compound  system  method  remark  segregation energy from its most stable site in bulk Ru (negative if bound) (most stable site) [eV]
W segregated to the (21-31) twin boundary in hexagonal close-packed Ru  with 1.07 solute atoms per square nanometre  RPBE  the same calculation in r2SCAN missed its lab check  -0.21